Computed values

[r2SCAN meta-GGA] InGaZnO4 [P2/m], Ga on Zn's site next to a vacancy of In, with its cations ordered, on the In site with 6 O neighbours at a mean 2.19 Å, net spin 1 μB at charge -1 and 0 μB at charge -2 (remark: such values missed their lab check): ħΩ (charge -1, -1/-2 configuration coordinate) = 23 meV, lattice relaxation energy in charge state -2, starting from the relaxed structure of charge state -1 = 0.56 eV, Huang–Rhys factor in charge state -2, starting from the geometry of charge state -1 = 13, ħΩ (charge -2, -1/-2 configuration coordinate) = 33 meV, FWHM at 0 K of the luminescence from electron capture by a centre of charge -1 = 0.42 eV
[r²SCAN+rVV10] Ir(111) with 0.25 ML of O in fcc hollows, (2×2), band of the bend of OH bonded to two Ir (the higher in wavenumber of 2 such; one mode per cell) at the reacting site after the step Ru(EtCp)2 → C14H17Ru* + H* (Ru(EtCp)2 dissociates at a C-H bond of an ethyl's CH3), 1.0 nm² per periodic cell (remark: such values missed their lab check in r2SCAN+rVV10; the product may have lower forms): vibrational frequency in the harmonic approximation = 750 cm⁻¹, harmonic wavenumber after deuteration (H → D) = 550 cm⁻¹
[r²SCAN with half a core hole] amorphous indium-gallium oxide (1:2 In:Ga), O atom (neighbours Ga at 1.83 Å (which has 4 O), Ga at 1.86 Å (4 O), Ga at 1.94 Å (3 O); 3.0 Å from the defect) at an O vacancy (charge 0; the missing O was bonded to 1 In and 2 Ga; nearest metals Ga at 1.6 Å, Ga at 1.7 Å, In at 2.2 Å, In at 3.3 Å and Ga at 3.5 Å) (remark: such values missed their lab check; a learned potential made the glass): O K-edge XAS onset shift vs. the same atom in the defect-free structure = -0.85 eV, O K-edge absorption centroid shift relative to the same atom without the defect = -0.17 eV
[r²SCAN on HSE06 geometries] alpha-alumina [R3̄c], Ir atom occupying an Al lattice site, charge -3, spin 1/2, about C1 symmetry, nucleus: Al with 6 O at 1.89 to 2.08 Å, 2.56 Å from the atom with the most spin (remark: this charge is never the stable one): quadrupole coupling constant CQ(²⁷Al) = 3.72 MHz, Voronoi atomic spin population ρ = 0.036 electrons
[HISS] bixbyite In2O3 [Ia-3], Sn on In's site next to a vacancy of O, on the In site with 6 O neighbours at a mean 2.19 Å, net spin 1 μB at charge +2 and 0 μB at charge +1 (remark: one charge is never the lowest (negative U); the pair isn't bound at some charges; this method missed its lab check): (2+/+) level relative to the valence band maximum = 2.64 eV, (2+/+) level's depth below the conduction band minimum = 0.91 eV
[HISS] diamond-cubic Ge [Fd-3m], B on Ge's site next to N on Ge's site, net spin 2 μB at charge -2 and 1 μB at charge -3 (remark: one charge is never the lowest (negative U); the spin is unsure; it has rearranged away from the named sites; the pair isn't bound at some charges; such values missed their lab check): emission bandwidth at 0 K for hole capture by a center of charge -3 = 0.15 eV
[HSE06 hybrid DFT] monoclinic hafnium oxide, F atom occupying an O lattice site paired with an Y atom occupying a Hf lattice site, charge +1, spin 1/2, on the O site with 3 Hf at a mean 2.08 Å, about C1 symmetry, nucleus: O with 2 Hf at 2.13 to 2.15 Å and 1 Y at 2.40 Å, with the most spin: ¹⁷O isotropic hyperfine coupling constant = -47.1 MHz, ¹⁷O dipolar hyperfine coupling T (A∥ = a_iso + 2T) = -112 MHz, ¹⁷O CQ = -13.4 MHz, EFG asymmetry parameter η = 0.28, Voronoi atomic spin population ρ = 0.748 electrons, atomic s spin population ρs (PAW sphere) = 0.011 electrons
[r²SCAN with half a core hole] amorphous indium-gallium oxide (1:1 In:Ga), O atom (neighbours Ga at 1.86 Å (which has 5 O), In at 2.07 Å (4 O), In at 2.16 Å (5 O); 2.78 Å from the defect) at an O vacancy (charge 0; the missing O was bonded to 3 In and 1 Ga; nearest metals Ga at 1.6 Å, In at 2.1 Å, In at 2.3 Å, In at 2.6 Å and In at 3.2 Å) (remark: such values missed their lab check; a learned potential made the glass): O K-edge XAS onset shift vs. the same atom in the defect-free structure = -0.13 eV, O K-edge absorption centroid shift relative to the same atom without the defect = -0.16 eV
[HSE06 on r²SCAN+rVV10 geometries] tetragonal (P42/nmc) Hf0.5Zr0.5O2 with Ca on 6.25% of the cation sites and Ta on 12.5% of the cation sites, stress-free, one quasi-random Hf13Zr13Ta4Ca2O64 cell (remark: not checked against measurements; the tetragonal cell is distorted, and is tetragonal only on average): calculated band gap Eg (counting any defect levels) = 5.5 eV
[PBEsol on HSE06 geometries] c-silicon, Au substitutional paired with interstitial vanadium, charge +2, spin 1, about C2v symmetry, nucleus: Si with 4 Si at 2.34 to 2.42 Å and 1 V at 2.47 Å, 2.47 Å from the atom with the most spin, mean of 2 alike (remark: rough, as it's sensitive to the k-mesh; the isotropic part lacks core polarization): Si-29 contact hyperfine constant = 4.10 MHz, axial component b of the ²⁹Si hyperfine tensor (A∥ = a + 2b) = 1.06 MHz
[RPBE on r²SCAN geometries] initially bare β-Si3N4(10-10), then modified (added HF: 0.8 per nm²), recoil ejection of H from the surface, H atom 1.33 Å below the topmost atom, with 1 H-N bond to the surface, recoil along the outward surface normal, 1.32 nm² cell, 0 K (remark: not checked against measurements): energy required to fully detach neutral H without re-optimisation of any atomic positions = 3.90 eV
[r²SCAN+rVV10] alpha-cristobalite SiO₂ (101) surface carrying 4.9 × 10¹⁴ single silanols/cm², band of the bend of OH bonded to Si (mixed with the Si-O stretch of OH bonded to Si; 2 modes per cell) at the reacting site before the step O-SiMe3* + InMe3 → O-InMe2* + SiMe4 (earlier: SiMe3(NMe2) binds at O-H and loses NMe2 as HNMe2), 1.6 nm² per periodic cell: proportion of the band due to the named motion = 43 %
[r²SCAN+rVV10//rev-vdW-DF2] *HCOOH → *COOH + *H over Co(0001) (remark: the same calculation in rev-vdW-DF2 missed its lab check; the barrier may be far too high, as the path may not begin at the reactant's lowest pose; the saddle is mainly another motion than the bond's breaking): activation barrier relative to the adsorbed reactant = 0.27 eV, apparent activation energy relative to the gas-phase reactant = -0.52 eV
[optB86b-vdW] a bilayer of GaSe-type Ga2SeTe (Te-Ga-Ga-Se from the bottom) on GaSe-type Ga2SeTe (Se-Ga-Ga-Te from the bottom) in AbbA BccB stacking, sites lettered from the bottom, anions in capitals (remark: not checked against measurements): E_VBM − E_vac (top side) = -5.561 eV, CBM vs. vacuum (top surface) = -4.541 eV
[LDA on r²SCAN+rVV10 geometries] a shorted capacitor of polar (Pca21) ZrO2 (001) between Au(111) electrodes, 8 cation planes thick, fcc Au strained to fit the film, abrupt single-domain model, polarization counted from cubic fluorite (remark: the same calculation in r2SCAN+rVV10 missed its lab check; an electrode reconstructed; includes any change in the interface's bonding): electron barrier change ΔΦn upon polarization switching (away from the electrode minus toward it) = -0.16 eV
[HSE06 on r²SCAN geometries] amorphous In-Zn oxide (In:Zn = 1:1), O atom (bonded to 1 In and 3 Zn; 2.79 Å from the defect) at an O vacancy holding one H (charge +1; as H on metal; the missing O was bonded to 1 In and 2 Zn; nearest metals Zn at 1.8 Å, Zn at 1.9 Å, In at 2.4 Å, In at 3.4 Å and Zn at 3.5 Å) (remark: such values missed their lab check; a learned potential made the glass): C_Q (e²qQ/h) of ¹⁷O = 2.16 MHz
[rev-vdW-DF2//r²SCAN+rVV10] Si₀.₅Ge₀.₅(100)-(2×1), with one Cl on each dimer atom, etch step (*Ge)(*Si)GeCl2 + Cl(g) → (*Si)GeCl3 + *Ge• (Cl• breaking the Ge-Ge back bond; once the site has reacted with 1 Cl2), at a site where one Ge atom starts bonded to Cl at 2.18, Cl at 2.27, Si at 2.44, Ge at 2.53 Å, 1.22 nm² cell (remark: not checked against measurements; includes the strain of a crowded layer; one random arrangement of the alloy; without the halogen atom's spin-orbit coupling): adsorption energy before reaction (negative if bound) = -0.54 eV, reaction energy relative to the separated reactants = -1.94 eV
[RPBE//rev-vdW-DF2] CHCN(a) → CH(a) + CN(a), CoSi₂(110), Co/Si termination (remark: the barrier may be too low, as DFT didn't follow the whole path): activation barrier relative to the adsorbed reactant = 1.20 eV
[PBEsol ΔSCF on r²SCAN+rVV10 geometries] bare C54-TiSi2(001), O atom (bonded to C and Ti, and to Ti of the surface; one of 2 alike) of intact adsorbed Ti(OiPr)4, coverage 0.64 per nm² (remark: not checked against measurements; the thin slab distorts; the surface is metastable, as it has a lower form): core-level O 1s binding-energy shift (relative to O bonded to C and Ti in gaseous Ti(OiPr)4, after adding the adsorbate-free surface's work function) = -1.14 eV
[LAK on r²SCAN geometries] amorphous gallium-zinc oxide (2:1 Ga:Zn), O atom (bonded to 2 Ga and 1 Zn; 2.87 Å from the defect) at an O vacancy holding two H (charge +2; as one H on metal and a hydroxyl; the missing O was bonded to 2 Ga and 1 Zn; nearest metals Ga at 1.7 Å, Zn at 2.0 Å, Ga at 2.5 Å, Zn at 2.9 Å and Ga at 3.1 Å) (remark: such values missed their lab check; a learned potential made the glass; includes a lasting rearrangement of the glass): C_Q (e²qQ/h) of ¹⁷O = 4.28 MHz
[r²SCAN ΔSCF on HSE06 geometries] amorphous Al2O3 on amorphous InGaZn4O7, In atom (bonded to 5 O at 2.07 to 2.25 Å; bonded to the added O; 0.6 Å into the amorphous InGaZn4O7 from the interface) at interstitial O (charge -2; 2.2 Å into the amorphous InGaZn4O7 from the interface) in a stack (remark: atoms' shifts narrowly missed their lab check; one small model of the interface; includes a wider rearrangement of the stack): defect-induced shift in the In 3d binding energy of the same atom = -0.83 eV
[LAK on r²SCAN geometries] amorphous indium-gallium oxide (3:1 In:Ga), In atom (with a share of the trapped electrons; neighbours O at 2.12, 2.26, 2.41, 2.46 and 2.53 Å; nearest metal Ga at 3.24 Å; 1.85 Å from the defect) at an O vacancy (charge 0; the missing O was bonded to 2 In and 1 Ga; nearest metals In at 1.9 Å, In at 2.1 Å, Ga at 2.1 Å, In at 3.4 Å and In at 3.5 Å) (remark: such values missed their lab check, which had only other elements; a learned potential made the glass; it may ionize in a larger cell): nuclear quadrupole interaction constant C_Q(¹¹⁵In) = -115 MHz, EFG asymmetry parameter η = 0.72
[binary-encounter-Bethe (BEB) theory on Hartree-Fock orbitals with an ωB97M-V threshold] gaseous Co(tBu-dad)2, name: bis(1,4-di-tert-butyl-1,4-diazabutadiene)cobalt (remark: not checked against measurements; its ionization threshold is unsure; spin-contaminated): total electron ionization cross section at 8 eV = 0.946 Å², total electron ionization cross section at 10 eV = 1.90 Å², total electron ionization cross section at 12 eV = 3.16 Å², total electron ionization cross section at 15 eV = 7.46 Å², total electron ionization cross section at 20 eV = 19.7 Å², total electron ionization cross section at 30 eV = 38.7 Å²
[r²SCAN on HSE06 geometries] hexagonal gallium nitride, F atom occupying a N lattice site paired with a Mn atom occupying a Ga lattice site, charge +1, spin 5/2, about Cs symmetry, nucleus: Ga with 4 N at 1.90 to 1.96 Å, 3.24 Å from the atom with the most spin: ⁶⁹Ga quadrupole coupling constant = -11.9 MHz, Voronoi atomic spin population ρ = 0.011 electrons